Computed values

compound	system	method	remark	reaction energy ΔE, products in the adsorbed state [eV]
bare W(110)	reaction C6H13F3NSi* → C3H4F3* + C3H9NSi* at a full inhibitor layer of (dimethylamino)dimethyl(3,3,3-trifluoropropyl)silane (bound by SiMe2(C2H4CF3)(NMe2) → SiC6H13NF3* + CH3*; 1.3 per nm²), 1.48 nm² cell	RPBE//r2SCAN+rVV10	r2SCAN+rVV10 missed its lab check on layers' densities and losses; the products may lie far above their lowest places	0.19